DFT results

monoclinic S₆SnTi₂ in C2/m, #12
functional: revTPSS
effective mass of electrons: 0.69 m_0

NaRuF6 in R-3, -1% biaxial strain in the (0001) plane
functional: HSE
remark: doubtful: it relaxed to a cell whose proportions differ from the given one's by over 8%; without LO-TO splitting
highest Γ-point phonon frequency: 687 cm⁻¹

orthorhombic GaSi₂Y₂ in Immm, #71
functional: optB88-vdW
electronic density of states near the Fermi level (within about 0.2 eV): 0.485 states/eV per atom

tetragonal LuSiTi in P4/nmm, #129, using the LuTiGe cell parameters
functional: r2SCAN+SOC
electronic density of states near the Fermi level (within about 0.2 eV): 0.785 states/eV per atom

trigonal Al₂InN₃ in P3m1, #156
functional: PET-OMat-S (machine-learned potential)
average κ_L at 300 K: 70.74 W/m·K
κ_lat ⊥ c at 300 K: 85.69 W/m·K
c-axis component of the lattice thermal conductivity tensor at 300 K: 40.83 W/m·K
mean κ_lat of the monoisotopic crystal at T = 300 K: 71.19 W/m·K

cubic AgLiS in F4̄3m, #216
functional: r²SCAN
effective mass of electrons: 0.11 m_0

tetragonal Rh₃Ru in I4/mmm, #139
functional: DFT-LDA
volume: 13 Å3/atom

orthorhombic Se₂TeY₂ in Immm, #71
functional: DFT-LDA
computed band gap: 1.1 eV